At the r2SCAN+rVV10 level, 2H-NbSe2 shows an a-axis thermal pressure coefficient at 300 K of 1.5 MPa/K, a thermal pressure coefficient along the b axis at 300 K of 1.5 MPa/K and a c-axis thermal pressure coefficient at 300 K of 0.68 MPa/K.
At the DFT-r2SCAN level, β-MoGe2 shows an a-axis thermal pressure coefficient at 300 K of 4.5 MPa/K, a thermal pressure coefficient along the b axis at 300 K of 4.5 MPa/K and a c-axis thermal pressure coefficient at 300 K of 5.6 MPa/K.